crystal, case, theory, remark, log K for binding at 25 °C
the aqueous equilibrium [Cu(H2O)6]²⁺ + NH3 ⇌ [Cu(NH3)(H2O)4]²⁺ + 2 H2O, -, ωB97M-V/C-PCM//B3LYP-D4 with no outer waters, the same calculation in ωB97M-V/SMD missed its lab check, 5.9
reaction of [Ni(H2O)6]²⁺ with H2PO4⁻ in water to give [Ni(H2PO4)(H2O)5]⁺ and H2O, "ligand, in any protonation state: phosphate", ωB97M-V/C-PCM//B3LYP-D4 with no outer waters, the same calculation in ωB97M-V/SMD missed its lab check, 10.4